{"formula": "gas-phase dissociative electron attachment e⁻ + SiMe2(OMe) → SiMe2 + OCH3⁻", "xc": "CCSD(T)//ωB97X-D3(BJ)", "remark": "not checked against measurements", "reaction threshold energy from thermochemistry at 0 K [eV]": 2.23}